Calculations on the (001) Ir₃Ni₄Y₂Ba₂ surface [C2/m] (spin-restricted) with r²SCAN yield a surface energy γ of 0.07 J m⁻².

With r2SCAN+rVV10, we obtain for the (0001) surface of CsNdSe2 [P63/mmc] (another cut) (remark: may be polar) a surface energy γ of 1.14 J m⁻².